DFT results

Crystal  Space group  Case  Functional  Result
PdAuSe4  P2/m, #10  -  r2SCAN meta-GGA  average QTAIM atomic volume of Pd 16.3 Å^3; average QTAIM atomic volume of Au 22.9 Å^3; average QTAIM atomic volume of Se 24.2 Å^3
Sc3Ni2Cu  P4/mmm  -  r2SCAN meta-GGA  spectral width of the hyperbolic regime 0.00 eV; mean ε2 over 800–2500 nm (interband only, no Drude term) 17
MgIrPtIn  F-43m, #216  193Ir Mössbauer spectrum  r2SCAN meta-GGA  Ir isomer shift δ (vs. Ir metal) -1.04 mm/s; quadrupole splitting ΔE_Q of Ir 0.00 mm/s
C38H22Br2N2O6Zn  P-1, #2  -  r2SCAN+rVV10  hole effective mass m_h* at 16° from [010] 15 m_e; hole effective mass at 22° from the normal to the bc plane 19 m_e